{"formula": "WMoSe2S2", "sg": "P-6m2", "case": "self-trapped hole", "xc": "r²SCAN+rVV10", "remark": "no self-trapped carrier was found", "self-trapping energy EST [eV]": 0.00}
{"formula": "orthorhombic CsF2H4N", "sg": "Pnma", "case": "barium atom occupying a cesium lattice site, host decomposition products as atomic reservoirs", "xc": "r²SCAN with HSE06 band edges", "formation energy ΔEf with the Fermi level at the center of the bandgap [eV]": -0.05}